Calculated properties

When Ti2PSb (P6_3/mmc, hexagonal) (uniaxial [11-20] strain of -1%) is calculated with PET-OMat-S (machine-learned potential), the energy relative to the unstrained cell is 0.843 meV/atom and the uniaxial stress, positive in tension is -1.503 GPa.
We ran PBEsol on the mercury zinc selenide Hg2Zn5Se7 (I-4m2, tetragonal) and found that its elastic constant C33 is 82.09 GPa, its elastic constant C44 is 31.40 GPa, its Poisson's ratio (Hill average) is 0.331, its longitudinal speed of sound in a polycrystal is 3.811 km/s, its transverse speed of sound in a polycrystal is 1.916 km/s and its elastic Debye temperature is 221.5 K.
When the sodium thorium phosphide Na2ThP2 (P-3m1, trigonal) is calculated with MACE-MPA-0 (machine-learned potential), the energy of formation is -0.82 eV per atom.
When YSi3 (I4/mmm) is calculated with HSE06, the elastic constant C33 is 182.4 GPa, the elastic constant C44 is 56.65 GPa, the Poisson's ratio (Hill average) is 0.256, the longitudinal speed of sound in a polycrystal is 6.415 km/s, the transverse speed of sound in a polycrystal is 3.673 km/s and the elastic Debye temperature is 467.9 K.
When NbPt (Pm-3m) is calculated with r2SCAN, the calculated band gap is 0.00 eV. Experimentally, NbPt (phase not stated) has a band gap of 0 eV (a metal, no gap).
We ran PET-MAD-S 1.6 (machine-learned potential) on GeCPb6 (Cmm2, orthorhombic) and found that its energy of formation is 0.43 eV per atom.
We ran HISS on Co2NiRuAl4 (Pmm2) and found that its density of states within about 0.2 eV of the Fermi level is 0.272 states/eV per atom, its spin polarisation near the Fermi level is -18.75 % and its largest spin moment on one atom is 1.502 μB.
When the hafnium tantalum molybdenum germanide Hf2TaMoGe2 (Pmc2_1, orthorhombic) is calculated with PBEsol, the density of states within about 0.4 eV of the Fermi level is 0.294 states/eV per atom.
When PbSrTeO6 (P312, trigonal) is calculated with HSE06, the energy of formation is -1.54 eV per atom.
We ran PBEsol on BiLa4Mg4P3O2 (Amm2, orthorhombic) and found that its calculated band gap is 0.00 eV.
We ran MGGAC on the sodium uranium fluoride Na2UF8 (I4/mmm, tetragonal) and found that its calculated band gap is 3.56 eV.
When the Ni-Au-In-Bi compound Ni2Au2In5Bi (P3m1, trigonal) is calculated with PBEsol (remark: doubtful: it relaxed to a cell whose proportions differ from the given one's by over 8%), the density of states within about 0.2 eV of the Fermi level is 0.466 states/eV per atom.